Computed values

Compound & System & Functional & Remark & d(As–Si) for the 2 closest Si neighboring As or its starting site [Å] & k$_{stretch}$(As–Si) for the 2 nearest Si neighbouring As or its starting site [eV/Å²] & 3rd shortest As–Si distance, counting neighbors of As and of its unrelaxed position [Å] & k$_{stretch}$(As–Si) for the 3rd closest Si to As among those adjacent to it or to its initial site [eV/Å²] \\
\hline
beta-N$_4$Si$_3$ & As-on-N substitution (As$_{N}$), N(6h) site, charge -2, As displaced off the lattice site & DFT (PBEsol) & its small supercell probably lowers the symmetry & 2.23 & 13.1 & 2.24 & 11.1 \\